orthorhombic AcMg2Au (No. 63) | DFT-r2SCAN | perceptual lightness L*: 85 | color coordinate a*: -4 | colour coordinate b*: 3 | CIE 1976 a,b chroma: 5
monoclinic Tl5Ag3(P2S6)2 (No. 15) | r2SCAN+rVV10 | S 3p PDOS per atom integrated over occupied states: 4.6 | centroid of the occupied S 3p PDOS (E_VBM = 0): -2.93 eV
tetragonal CsFe2As2 (No. 139) | DFT-r2SCAN | Vzz(As): 3.63 ×10²¹ V/m² | ηQ(As): 0.54 | magnitude of the As quadrupole coupling constant: 27.3 MHz | highest ν_NQR(As): 14.3 MHz
rhombohedral CsLi6BiO6 (No. 166) | r2SCAN shifted to the HSE06 gap | static refractive index n(0): 1.90 | optical permittivity ε_opt: 3.60 | 589 nm refractive index: 1.95 | optical birefringence (λ → ∞): 0.068 | birefringence Δn at 589 nm: 0.072 | Abbe number Vd: 21
triclinic W2O2(PO4)(P2O7) (No. 2) | r2SCAN+U shifted to the HSE06 gap | static refractive index n(0): 1.84 | optical permittivity ε_opt: 3.37 | 589 nm refractive index: 1.90 | optical birefringence (λ → ∞): 0.110 | birefringence Δn at 589 nm: 0.119 | E_onset (direct absorption, α = 1/μm): 1.11 eV
monoclinic LiSeF5 (No. 9) | r2SCAN+SOC | r²SCAN bandgap including SOC: 5.99 eV
tetragonal Ca2Pd4Ge3Sb (No. 115) | DFT-r2SCAN | Pd 4d PDOS per atom integrated over occupied states: 9.3 | DOS-weighted average of E − EF over occupied Pd 4d states: -3.61 eV | Ge 4s PDOS per atom integrated over occupied states: 1.6 | DOS-weighted average of E − EF over occupied Ge 4s states: -8.75 eV | Ge 4p PDOS per atom integrated over occupied states: 3.1 | DOS-weighted average of E − EF over occupied Ge 4p states: -3.24 eV
rhombohedral Rb3Bi3NpS8 (No. 166) | r2SCAN+rVV10 | mh (∥ ab): 1.2 m0 | mh* along c: 7.9 m0
triclinic Ca2MgAl2Si3O12 (No. 2) | DFT-r2SCAN | pressure derivative of the band gap: 54.4 meV/GPa | computed band-gap deformation potential dE_g/d ln V: -7.00 eV | computed logarithmic volume derivative of the minimum direct bandgap: -7.23 eV | hydrostatic bulk modulus: 129 GPa
orthorhombic ZrNb2P (No. 63) | DFT-r2SCAN | σ_abs/V for a small spherical nanoparticle in water at λ = 400–700 nm: 12 μm²/μm³ | σ_abs/V for a small spherical nanoparticle in water at λ = 700–1350 nm: 4.1 μm²/μm³
Fe6CoIr (P4/mmm) | DFT-r2SCAN | imaginary part of the dielectric constant due to interband transitions at 0.5 eV: 65 | imaginary part of the dielectric constant due to interband transitions at 0.75 eV: 48 | imaginary part of the dielectric constant due to interband transitions at 1 eV: 35 | imaginary part of the dielectric constant due to interband transitions at 1.25 eV: 32 | imaginary part of the dielectric constant due to interband transitions at 1.5 eV: 27 | imaginary part of the dielectric constant due to interband transitions at 2 eV: 22
triclinic MgTi3V5O16 (No. 1) | r2SCAN+U | formation energy: -2.8 eV atom⁻¹